r²SCAN predicts that orthorhombic AlOF (aluminum fluoride oxide) (Pnma) has a ΔE<sub>f</sub> of -3.52 eV atom⁻¹.
r2SCAN+U gives triclinic CuFe<sub>2</sub>V<sub>3</sub>O<sub>12</sub> (P-1) a ΔE<sub>f</sub> of -1.88 eV atom⁻¹.
r²SCAN predicts that YSb3Te6 (R3m) has a ΔE<sub>f</sub> of -0.50 eV atom⁻¹.
r²SCAN gives Mg2NbN3 (C2/c) a ΔE<sub>f</sub> of -1.24 eV atom⁻¹.
r²SCAN predicts that cubic TiCu<sub>3</sub> (Fm-3m) (no spin) has a ΔE<sub>f</sub> of -0.07 eV atom⁻¹.
r2SCAN+rVV10 predicts that GeAs4Se8 (F-43m) has a ΔE<sub>f</sub> of -0.13 eV atom⁻¹.
r²SCAN predicts that monoclinic YSc<sub>5</sub>N<sub>6</sub> (C2/m) has a ΔE<sub>f</sub> of -2.10 eV atom⁻¹.
r2SCAN+rVV10 predicts that MgZn2Se3 (Cc) has a ΔE<sub>f</sub> of -1.02 eV atom⁻¹.
r²SCAN gives hexagonal ZrMoN<sub>2</sub> (P6<sub>3</sub>/mmc) a ΔE<sub>f</sub> of -0.94 eV atom⁻¹.
r²SCAN predicts that rhombohedral CsSn<sub>2</sub>(AsO<sub>4</sub>)<sub>3</sub> (R-3c) has a ΔE<sub>f</sub> of -1.60 eV atom⁻¹.
r²SCAN predicts that antiperovskite trisodium oxybromide has a ΔE<sub>f</sub> of -1.56 eV atom⁻¹.
r²SCAN gives orthorhombic LaRuSi<sub>2</sub> (Cmcm) (no spin) a ΔE<sub>f</sub> of -0.75 eV atom⁻¹.